Calculated properties

TM predicts that Ti2YN3 (I4/mmm, no. 139) ((001) biaxial strain, ε = -1%) has a volume of 11.1 Å³/atom.